DFT results

compound  space group  system  method  electronic permittivity with the gap widened to HSE06's  static permittivity with the gap widened to HSE06's
CsAu3S2  P-3m1  carriers: holes  PBEsol, with the gap widened to HSE06's  5.5  8.3